Calculated properties

r2SCAN+rVV10 gives a (02-21)-oriented surface of Y2ReAl3 (No. 166) a workfunction of 3.6 eV.
DFT (r2SCAN) predicts that a (103)-oriented surface of NdCoGaH (No. 129) has a workfunction of 3.7 eV.
DFT (r2SCAN) predicts that a (221)-oriented surface of Zr2MoSi2 (No. 127) has a workfunction of 4.0 eV.
r2SCAN+rVV10 gives a (221)-oriented surface of Y3MgO (No. 221) a workfunction of 3.4 eV.
DFT (r2SCAN) gives a (011)-oriented surface of Y4Ga2O (No. 11) a workfunction of 3.4 eV.
DFT (r2SCAN) gives a (015)-oriented surface of Fe4Ni5Zn (No. 47) a workfunction of 4.9 eV.
DFT (r2SCAN) gives a (100)-oriented surface of TaNbO4 (No. 88) a workfunction of 3.7 eV.
DFT (r2SCAN) gives the (221) surface of Zr8N5 (C2/m) a workfunction of 3.7 eV.
DFT (r2SCAN) predicts that a (10-11)-oriented surface of La3Ir2 (No. 148) has a workfunction of 2.8 eV.
DFT (r2SCAN) gives a (211)-oriented surface of Zr5Hg3 (No. 140) a workfunction of 4.0 eV.
DFT (r2SCAN) predicts that a (331)-oriented surface of full-Heusler LiPd2Ge has a workfunction of 3.9 eV.
DFT (r2SCAN) gives the (100) surface of Mn3Co4Si (I4/mmm) a workfunction of 4.5 eV.
DFT (r2SCAN) predicts that a (10-12)-oriented surface of Sc2Al (No. 194) has a workfunction of 3.6 eV.
r2SCAN+rVV10 predicts that a (001)-oriented surface of ZrGa2 (No. 141) has a workfunction of 4.0 eV.
r2SCAN+rVV10 gives a (10-12)-oriented surface of Rh3Cu2Sb (No. 164) a workfunction of 4.9 eV.
DFT (r2SCAN) gives the (101) surface of MgAg6Al3 (P21/m) a workfunction of 4.3 eV.